DFT results

Q: What does r2SCAN give for Na$_{3}$O$_{6}$Sr$_{2}$Ta (Fddd)?
A: The atomic volume is 13.7 Å³ per atom.

Q: What does r2SCAN give for MgCrO4 (R-3c)?
A: The shear elastic modulus is 35 GPa and the Young's modulus is 93 GPa.

Q: What does PBEsol give for Al$_{5}$Cs$_{2}$Ru$_{12}$Sn$_{2}$Zr$_{9}$ (P$\bar{4}$m2)?
A: The total magnetic moment per atom is 0.00 μB per atom.

Task: estimate the r2SCAN result for TlInS2 (R-3m).
Answer: shear elastic modulus 26 GPa and Young's modulus 66 GPa

Task: estimate the r2SCAN+rVV10 result for CdIn$_{30}$S$_{8}$Se$_{40}$Tc (P1).
Answer: theoretical density 5.86 g/cm^3, formation energy with respect to competing phases 80 meV per atom, cohesive energy per atom 3.36 eV per atom and density of states at the Fermi level 0.00 per eV per atom

Task: estimate the HSE06 result for AuBi$_{4}$Mo$_{2}$O$_{16}$Re (P1).
Answer: calculated bandgap 1.74 eV

Q: What does r2SCAN+U give for O$_{6}$SbTiV (P4$_{2}$nm)?
A: The calculated bandgap is 1.44 eV.

Task: estimate the r2SCAN result for AlO$_{4}$Pt (Cmmm).
Answer: E$_{f}$ -1.65 eV per atom